* Cu2SnHfO4 [Cm, #8]: vdW-DF-cx DOS near EF (about ±0.2 eV) 0.179 states/eV per atom
* NbSe2, sheet: GFN1-xTB (tight binding) DOS near EF (about ±0.2 eV) 1.600 states/eV per atom, average in-plane Young's modulus of the sheet 4.20 N/m
* Au2PdAg [F-43m, #216], in the unit cell of Au2NiAg: r2SCAN meta-GGA DOS near EF (about ±0.2 eV) 0.261 states/eV per atom, Fermi-surface average of vF 10.15 10⁵ m/s
* ZrPtSi2 [Pmma, #51], in the unit cell of TiPtSi2: revPBE DOS near EF (about ±0.2 eV) 0.535 states/eV per atom
* TaMoN2 [P-6m2, #187]: GGA-PBE DOS near EF (about ±0.2 eV) 0.447 states/eV per atom, Fermi-surface average of vF 4.833 10⁵ m/s
* RuNi [P4/nmm, #129]: GGA-PBE DOS near EF (about ±0.2 eV) 1.374 states/eV per atom, Fermi-surface average of vF 3.341 10⁵ m/s, Drude ħω_p (rms average over x, y and z) 6.771 eV, unscreened plasma energy in the basal plane 7.184 eV, free-carrier plasma energy in the c direction 5.860 eV, direction-averaged ρλ 4.605 10⁻¹⁶ Ω m²
* HfSnS3Se, two-dimensional (2D) nanosheet: GGA-PBEsol DOS near EF (about ±0.2 eV) 0.138 states/eV per atom
* gold [Fm-3m, #225]: revPBE DOS near EF (about ±0.2 eV) 0.295 states/eV per atom, Fermi-surface average of vF 13.21 10⁵ m/s, G_Hill 17.15 GPa, Young's modulus E in the Hill approximation 49.25 GPa, elastic stiffness constant C11 141.8 GPa, elastic stiffness constant C12 121.4 GPa; vs expt.: shear modulus 27 GPa (polycrystal, pure, annealed), Young's modulus 81 GPa (fcc, 293 K), C11 189 GPa (fcc), C12 157 GPa (single crystal, 298 K, adiabatic)